DFT results

Calculations on InSbTe$_{3}$ [P2/m, #10] with r2SCAN+D3(BJ) yield a density of electronic states g(E) within roughly 0.2 eV on either side of the Fermi level of 0.322 states/eV per atom. With GGA-PBEsol, we obtain for K$_{2}$N$_{2}$Cl(010) surface [C2/m, #12] (8.4 Å thick layer) a density of electronic states g(E) within roughly 0.2 eV on either side of the Fermi level of 0.629 states/eV per atom. Calculations on Hf$_{4}$CN(010) surface [Cmmm, #65] (3.8 Å thick layer) with r²SCAN yield a density of electronic states g(E) within roughly 0.2 eV on either side of the Fermi level of 0.907 states/eV per atom. Calculations on the (001) surface of Ta2WO6 [P42/mnm] (8.5 Å film) with r²SCAN yield a density of electronic states g(E) within roughly 0.2 eV on either side of the Fermi level of 0.603 states/eV per atom. Calculations on MnAl$_{2}$ [Fddd, #70] with GGA-PBEsol yield a density of electronic states g(E) within roughly 0.2 eV on either side of the Fermi level of 0.381 states/eV per atom, a spin polarisation near the Fermi level of -92.04 % and a max. atomic spin moment m$_{s}$ of 1.161 μ_B. Calculations on a (110) film of Ta3Pt4 (about 7 Å thick, with Ti for the outermost Ta) with EV93 yield a density of electronic states g(E) within roughly 0.2 eV on either side of the Fermi level of 0.576 states/eV per atom. With HSE06+D3(BJ), we obtain for a sheet of MoReS3Te [Pm] (3 layers) (remark: doubtful: the cells may differ in a second way, such as a distortion that only some of them made, so their differences needn't come from the stated change) a density of electronic states g(E) within roughly 0.2 eV on either side of the Fermi level of 0.456 states/eV per atom. With vdW-DF-cx, we obtain for Ag$_{4}$Al$_{3}$(010) surface [Cm, #8] (7.4 Å thick layer) a density of electronic states g(E) within roughly 0.2 eV on either side of the Fermi level of 0.319 states/eV per atom. With GGA-PBEsol, we obtain for TiMoSi(001) surface [Pnma, #62] (16.1 Å thick layer) a density of electronic states g(E) within roughly 0.2 eV on either side of the Fermi level of 0.602 states/eV per atom. With LDA, we obtain for a (100) slab of SnTe$_{5}$ (around 11 Å in thickness) (remark: doubtful) a density of electronic states g(E) within roughly 0.2 eV on either side of the Fermi level of 0.539 states/eV per atom. With GGA-PBEsol, we obtain for TiNi$_{8}$ [I4/mmm, #139] a density of electronic states g(E) within roughly 0.2 eV on either side of the Fermi level of 1.204 states/eV per atom, a spin polarisation near the Fermi level of -45.06 % and a max. atomic spin moment m$_{s}$ of 0.314 μ_B. Calculations on the (100) surface of TiBi2 [Fddd] (8.6 Å film) with HSE yield a density of electronic states g(E) within roughly 0.2 eV on either side of the Fermi level of 0.530 states/eV per atom.